{"formula": "SrAl2H2 (0001) surface", "sg": "P-3m1", "xc": "r2SCAN+rVV10", "work function [eV]": 1.4}
{"formula": "L12 PaIr3 (111) surface", "xc": "r2SCAN", "work function [eV]": 4.3}
{"formula": "Li2BaPd2", "sg": "I4/mmm", "case": "(103) surface", "xc": "r2SCAN", "work function [eV]": 2.9}
{"formula": "hcp Pb", "sg": "P63/mmc", "case": "(10-10) surface", "xc": "PBE", "work function [eV]": 3.8, "experiment": "Pb (Fm-3m): work function 3.97 eV (photoelectric)"}
{"formula": "Hf2Ir5Au", "sg": "P4/mmm", "case": "(112) surface", "xc": "r2SCAN", "work function [eV]": 5.0}
{"formula": "Ba2Pt (0001) surface", "sg": "R-3m", "xc": "r2SCAN", "work function [eV]": 2.5}
{"formula": "ThCr2Si2-type BaCo2As2 (103) surface", "case": "spin-unpolarized", "xc": "r2SCAN", "work function [eV]": 3.5}
{"formula": "Ag3Sb", "sg": "Pmmn", "case": "(001) surface", "xc": "r2SCAN", "work function [eV]": 4.5}
{"formula": "B2 ScPt (211) surface", "xc": "r2SCAN+rVV10", "work function [eV]": 3.5}